Simulation summary

| compound | space group | theory | density of states within about 0.4 eV of the Fermi level [states/eV per atom] | spin polarisation near the Fermi level [%] | largest spin moment on one atom [μB] |
|---|---|---|---|---|---|
| Co3Pd2Ni3 | P3m1 | WC | 1.176 | -66.96 | 1.839 |